Simulation summary

r2SCAN+rVV10+SOC predicts that GeSc2Te4 (space group No. 160) has a mean atomic volume of 30 Å³ per atom.
r²SCAN gives TiTaNbIr (space group F-43m) (-0.5% biaxial strain in the (001) plane) a mean atomic volume of 16 Å³ per atom.